When NbCoBa$_4$O$_8$ in Cmmm is calculated with r²SCAN+U, the m$_e$* is 25.00 mₑ.
We ran r²SCAN+U on Na2NiO3 in Fddd and found that its m$_e$* is 3.60 mₑ.
When NpCeSr$_2$N$_4$ in P2/m is calculated with r²SCAN, the m$_e$* is 1.10 mₑ.
When Pr$_2$Ge$_2$O$_7$ in P1 is calculated with r²SCAN, the m$_e$* is 0.46 mₑ.